DFT results

Sn₂HgMgP₄ (space group No. 82) was studied in LAK, where its directionally averaged hole effective mass (harmonic mean) equals 0.307 m0.

AlInSrTe₄ (space group No. 125) was studied in TASK, where its directionally averaged hole effective mass (harmonic mean) equals 0.651 m0.

SnBr₂I₂ (space group No. 15) was studied in rVV10 (remark: doubtful), where its directionally averaged hole effective mass (harmonic mean) equals 1.604 m0.

Within PBEsol, CsK3Cl4 (space group Cmmm) (remark: doubtful) is found to have a directionally averaged hole effective mass (harmonic mean) of 1.708 m0.

ZnCd₂BeTe₄ (space group No. 160) was studied in SG4, where its directionally averaged hole effective mass (harmonic mean) equals 0.217 m0.

Be₂Ge₂PBiAs₂ (space group No. 5) was studied in LDA (remark: doubtful: the gap is so narrow that the bands may be inverted), where its directionally averaged hole effective mass (harmonic mean) equals 0.122 m0.

Within r2SCAN, TlRbCs₂Cl₄ (space group No. 139) is found to have a directionally averaged hole effective mass (harmonic mean) of 0.879 m0 and a Γ-point frequency of the computational cell's topmost phonon branch of 138.5 cm⁻¹.

Within r2SCAN, Sc₃YO₈ (space group No. 8) (remark: doubtful) is found to have a directionally averaged hole effective mass (harmonic mean) of 2.237 m0.

Within PBEsol, NaK₂SbO₄ (space group No. 82) (remark: doubtful) is found to have a directionally averaged hole effective mass (harmonic mean) of 8.073 m0.

CsK2InCl4 (space group P2/m) was studied in PBEsol (remark: doubtful), where its directionally averaged hole effective mass (harmonic mean) equals 2.523 m0.

LiInS2 (space group R-3m) was studied in PBEsol+D3 (remark: doubtful), where its directionally averaged hole effective mass (harmonic mean) equals 0.671 m0.

Within r2SCAN, HgI2Cl (space group P1) (remark: doubtful) is found to have a directionally averaged hole effective mass (harmonic mean) of 2.199 m0.

W2MoS5Se (space group Cm) was studied in GFN1-xTB (tight binding) (remark: doubtful: it relaxed to a cell whose proportions differ from the given one's by over 8%), where its directionally averaged hole effective mass (harmonic mean) equals 0.734 m0.

Al₃Hg₃Sb₃SO₂ (space group No. 8) was studied in r2SCAN+D3(BJ) (remark: doubtful), where its directionally averaged hole effective mass (harmonic mean) equals 0.342 m0.

Within PBEsol, MgPbSSe (space group No. 160) is found to have a directionally averaged hole effective mass (harmonic mean) of 0.286 m0, a VRH shear modulus G of 32.45 GPa, a Young's modulus (Voigt–Reuss–Hill average) of 83.00 GPa, an elastic constant C11 of 99.03 GPa and an elastic constant C12 of 39.46 GPa.

Within EV93, HgCd₃S₂Se₂ (space group No. 156) is found to have a directionally averaged hole effective mass (harmonic mean) of 0.274 m0.